* gas-phase reaction Zr(NMe2)3(OiPr) → Zr(NMe2)3(OH) + propene: ωB97M(2)//PBE0-D3(BJ) (remark: not checked against measurements) one-step enthalpic barrier at 298 K 269.1 kJ/mol
* gas-phase reaction Al(Me-amd)Cl2 → Al(CH3)Cl2 + CH3NCNCH3, Me-amd: N,N'-dimethylacetamidinate: optB88-vdW//PBE0-D3(BJ) (remark: the same calculation in ωB97M-V missed its lab check on main-group barriers; the saddle lies below the separated products; a bond opens before this saddle, over an unknown barrier) enthalpy barrier at 298 K for one step 226.6 kJ/mol
* gas-phase reaction MoF6 + Si(NH2)(OSiH3)3 → Mo(NH2)F5 + SiF(OSiH3)3, second reactant: a molecular model of an amino group on oxide; surface modeled: silicon oxynitride: r2SCAN-D4//ωB97X-D3(BJ) (remark: not checked against measurements) activation enthalpy at 298 K relative to the separated reactants on the singlet surface 12.3 kJ/mol
* reaction of SiCl₄ with H₂O to form SiCl₃OH and HCl in the gas phase: PBE0-D3(BJ)//ωB97X-D3(BJ) (remark: the same calculation in ωB97M-V missed its lab check on activation energies) activation enthalpy at 298 K relative to the separated reactants on the singlet surface 80.7 kJ/mol
* the gas-phase reaction cyclo[C(CH(CH3)2)CH2CH2C(CH3)CHCH] → cyclo[C(C(CH3)2)CH2CHC(CH3)CHCH] + H2: r2SCAN+rVV10//PBE0-D3(BJ) (remark: the same calculation in ωB97M-V missed its lab check on main-group barriers) enthalpy barrier at 298 K for one step 404.2 kJ/mol
* the gas-phase reaction SnH3(vinyl) → SnH4 + C2H2: CCSD(T)//PBE0-D3(BJ) (remark: not checked against measurements) one-step enthalpic barrier at 298 K 357.0 kJ/mol
* the gas-phase reaction AlH(N(CH3)2)2 → AlH2(N(CH3)2) + CH3NCH2: RPBE//PBE0-D3(BJ) (remark: the same calculation in ωB97M-V missed its lab check on main-group barriers) enthalpy barrier at 298 K for one step 158.6 kJ/mol
* gas-phase oxygen transfer Rh(acac) + N2O → RhO(acac) + N2, acac: acetylacetonate: PW6B95-D3(BJ)//ωB97X-D3(BJ) (remark: the same calculation in ωB97M-V missed its lab check on activation energies; a ground state's spin is unsure) activation enthalpy at 298 K relative to the separated reactants on the triplet surface 34.2 kJ/mol
* the gas-phase reaction AlCl2(NHtBu) → AlCl2(NH2) + Me2C=CH2: CCSD(T)//PBE0-D3(BJ) (remark: not checked against measurements) one-step enthalpic barrier at 298 K 308.2 kJ/mol
* the gas-phase reaction OsCp2 + NH3 → OsCp(NH2) + CpH: ωB97M(2)//PBE0-D3(BJ) (remark: not checked against measurements; the saddle lies below the separated products; the barrier from the reactants' complex may be much higher) one-step barrier height in enthalpy at 298 K with respect to the free reactants 225.7 kJ/mol
* the gas-phase reaction Al(CH3CH(CH3)O)(CH3)2 + Si(OH)(NH2)3 → Al(CH3CH(CH3)O)(OSi(NH2)3)(CH3) + CH4, second reactant: a molecular model of a silanol on nitride; surface modeled: silicon nitride: r2SCAN-D4//ωB97X-D3(BJ) (remark: not checked against measurements) activation enthalpy at 298 K relative to the separated reactants on the singlet surface -49.5 kJ/mol
* gas-phase reaction Be(OMe)2 → BeH(OMe) + HCHO: CCSD(T)//PBE0-D3(BJ) (remark: not checked against measurements) one-step enthalpic barrier at 298 K 223.5 kJ/mol
* reaction of WO₂Cl₂ with HI to form WO₂ClI and HCl in the gas phase: r2SCAN-D4//ωB97X-D3(BJ) (remark: the same calculation in ωB97M-V missed its lab check on activation energies) activation enthalpy at 298 K relative to the separated reactants on the singlet surface 46.8 kJ/mol
* gas-phase ligand-exchange reaction Ga(CH₃)₃ + SiH₂Cl₂ → GaH(CH₃)₂ + SiHCl₂CH₃: r2SCAN-D4//ωB97X-D3(BJ) (remark: not checked against measurements) activation enthalpy at 298 K relative to the separated reactants on the singlet surface 69.1 kJ/mol
* the gas-phase reaction SiH3(NEt2) + H2O → SiH3(OH) + HNEt2: ωB97M(2)//PBE0-D3(BJ) (remark: not checked against measurements; the barrier from the reactants' complex may be much higher) one-step barrier height in enthalpy at 298 K with respect to the free reactants 65.8 kJ/mol
* gas-phase reaction TiCl3(NHEt) → TiCl3(NH2) + C2H4: PBE0-D3(BJ) (remark: not checked against measurements) one-step enthalpic barrier at 298 K 295.2 kJ/mol, ΔS‡ (298 K, 1 bar), one step 3 J/(mol K)